{"formula": "α-cristobalite SiO2(101) surface with 4.9 single silanol groups per nm²", "case": "band of the O-H stretch of weakly hydrogen-bonded OH bonded to Si (one mode per cell) at the reacting site before the step Y-O-H* + HfCl4 → Y-O-HfCl3* + HCl (earlier: YCp3 binds at O-H and loses Cp as CpH, then H2O replaces the grafted group's Cp with OH, releasing CpH (twice)), cell covering 1.6 square nanometres", "xc": "rev-vdW-DF2", "remark": "not checked against measurements; one OH had gained or lost an atom beforehand, which the equation doesn't show", "surface-normal component of the infrared intensity per cell [km/mol]": 13}